Calculated properties

| crystal | space group | theory | mean atomic volume [Å³ per atom] |
|---|---|---|---|
| Rn | Fm-3m | HSE06+D3 | 77.1 |